DFT results

Ba3CaPd2O6 [#5] by r2SCAN → energy of mixing from Ba2PdO3 and Ca2PdO3 in the Immm structure 30.16 meV/atom